1. Ru(C2H5)Cl3(ads) on Ru(0001): rev-vdW-DF2 longest ruthenium-chlorine bond length in the adsorbate 2.75 Å